First-principles data

crystal, symmetry, functional, result
Y2Ag3, I4/mmm, r2SCAN, spin polarization of the current (negative for minority spin) 0.00 %; minimum plasma energy ħω_p over all directions 4.06 eV; largest principal plasma frequency 4.36 eV; ρλ figure of merit 14.3 10⁻¹⁶ Ω m²; (ρλ)_min (best transport axis) 13.9 10⁻¹⁶ Ω m²; ρ × λ (worst-case axis) 15.2 10⁻¹⁶ Ω m²
Pt2B, P63/mmc, r2SCAN, spin polarization of the current (negative for minority spin) 0.00 %